According to rev-vdW-DF2, Co_2 supported on β-Si3N4 (10-10) with 4.5 NH2 per nm² and 4.5 NH per nm² (without surface reaction) (remark: the same calculation in r2SCAN+rVV10 missed its lab check; may include a change of the surface itself; an atom lies within the surface) has an energy of the non-flat (heaped or upright) geometry referenced to the flat-lying geometry of -0.30 eV.